thermal ALD of Ru on Ru(0001) from Ru(dmpd)2, then O3, then H2, doses: 10 Pa for 2 s then 100 Pa for 10 s then 100 Pa for 10 s, with 5 s purges, dmpd: 2,4-dimethylpentadienyl | a mean-field microkinetic model on r2SCAN+rVV10//rev-vdW-DF2 (worse than guessing on published processes) (remark: this model missed its lab check; the model has no sink for the precursor's carbon, so any that stays limits growth; no growth of Ru; that may be false, as this functional puts deposition too far uphill) | net Ru growth per cycle (200 °C): 0.00 atoms/nm²